DFT results

At the r2SCAN molecular dynamics level, the recoil ejection of SiF3 from the surface of (111) face of silicon with every top atom singly terminated by hydrogen and a subsequent HF loading of 3.5 nm⁻² (single trajectory, recoil energy 4.498 eV, whole SiF3 group kicked along the outward surface normal, 1 Si–Si bond to the surface, group's Si atom 0.93 Å below the topmost atom, 1.15 nm² cell, 0 K) shows a maximum atomic displacement in the slab as the SiF3 clears the surface of 0.42 Å.
According to r2SCAN molecular dynamics, the recoil ejection of WCl from the surface of clean W(110) surface after addition of 4.7 Cl/nm² (kick along the outward normal to the group WCl as a whole with ligands that it shared with its neighbours, which has 10 W-W, 1 W-Cl and 2 Cl-W bonds to the surface and whose W lies 1.83 Å below the highest atom, 0.85 nm² cell at 0 K, one trajectory after a recoil of 13.84 eV) has a maximum atomic displacement in the slab as the WCl clears the surface of 1.08 Å.
According to r2SCAN molecular dynamics, the recoil ejection of AlF from the surface of fluorinated α-Al2O3(0001), with 15.3 bridging F per nm² (kick along the outward normal to the group AlF as a whole with ligands that it shared with its neighbours, which has 3 Al-O, 2 Al-F and 1 F-Al bonds to the surface and whose Al lies 0.84 Å below the highest atom, 1.37 nm² cell at 0 K, one trajectory after a recoil of 7.416 eV) (remark: may be off, as the trajectory didn't conserve energy well) has a maximum atomic displacement in the slab as the AlF3 clears the surface of 0.40 Å.
At the r2SCAN molecular dynamics level, the recoil ejection of GeH2 from the surface of HCl-modified H:Si0.5Ge0.5(100)-(2×1) (1.6 added HCl/nm², originally one H per dimer atom) (kick along the outward normal to the group GeH2 as a whole, which has 1 Ge-Ge and 1 Ge-Si bonds to the surface and whose Ge lies 1.82 Å below the highest atom, 1.22 nm² cell at 0 K, one trajectory after a recoil of 5.786 eV) shows a maximum atomic displacement in the slab as the GeH2 clears the surface of 0.58 Å.
According to r2SCAN molecular dynamics, the recoil ejection of NH from the surface of β-Si3N4(0001) with 6.0 OH and 6.0 NH per nm² (kick along the outward normal to the group NH as a whole, which has 2 N-Si bonds to the surface and whose N lies 1.35 Å below the highest atom, 1.50 nm² cell at 0 K, one trajectory after a recoil of 11.47 eV) has a maximum atomic displacement in the slab as the NH clears the surface of 1.01 Å.
According to r2SCAN molecular dynamics, the recoil ejection of SO from the surface of monolayer of MoS2, then modified (added O: 0.7 per nm²) (kick along the outward normal to the group SO as a whole, which has 3 S-Mo bonds to the surface and whose S lies 1.47 Å below the highest atom, 1.40 nm² cell at 0 K, one trajectory after a recoil of 4.398 eV) has a maximum atomic displacement in the slab as the SO clears the surface of 0.17 Å.
According to r2SCAN molecular dynamics, the recoil ejection of OH from the surface of 4H-SiC(0001), with one OH on each top Si atom (OH with 1 O-Si bond to the surface given 6.957 eV of translational energy straight out along the normal, its O starting 0.41 Å under the highest atom, single run in a 0.98 nm² cell at 0 K) has a maximum atomic displacement in the slab as the OH clears the surface of 0.39 Å.
According to r2SCAN molecular dynamics, the recoil ejection of OH from the surface of α-quartz SiO2(10-10) with 7.6 vicinal silanols per nm² (OH with 1 O-Si bond to the surface given 7.778 eV of translational energy straight out along the normal, its O starting 0.01 Å under the highest atom, single run in a 1.31 nm² cell at 0 K) has a maximum atomic displacement in the slab as the OH clears the surface of 1.23 Å.
According to r2SCAN molecular dynamics, the recoil ejection of TiO from the surface of initially bare TiN(100), then modified (N replaced by 2 O: 2.8 per nm²) (kick along the outward normal to the group TiO as a whole, which has 3 Ti-N and 2 Ti-O bonds to the surface and whose Ti lies 1.64 Å below the highest atom, 0.71 nm² cell at 0 K, one trajectory after a recoil of 6.981 eV) has a maximum atomic displacement in the slab as the TiO clears the surface of 0.23 Å.
According to r2SCAN molecular dynamics, the recoil ejection of CuF from the surface of clean Cu(111) surface after addition of 9.1 F/nm² (kick along the outward normal to the group CuF as a whole with ligands that it shared with its neighbours, which has 9 Cu-Cu, 1 Cu-F and 2 F-Cu bonds to the surface and whose Cu lies 1.33 Å below the highest atom, 0.66 nm² cell at 0 K, one trajectory after a recoil of 6.213 eV) (remark: may be off, as the trajectory didn't conserve energy well) has a maximum atomic displacement in the slab as the CuF clears the surface of 0.32 Å.